DFT results

According to DFT-HSE06, substitutional Ti on the vanadium site in V₂MoMn in Fm3̄m (12.5% Ti substitution) has a density of states within about 0.4 eV of the Fermi level of 0.589 states/eV per atom.
According to DFT-PBEsol, a neutral Ag vacancy (site 1 of 2) in Ag₄GeSb₃Te₈ in R3̄m (supercell of 32 atoms) has a density of states within about 0.4 eV of the Fermi level of 0.361 states/eV per atom.
At the DFT-PBEsol level, As substituting for Be in Be2Hf in P6/mmm (1 in 24) shows a density of states within about 0.4 eV of the Fermi level of 0.511 states/eV per atom.
At the DFT-r2SCAN level, Ta₃W₅ in Im3̄m shows a density of states within about 0.4 eV of the Fermi level of 0.539 states/eV per atom.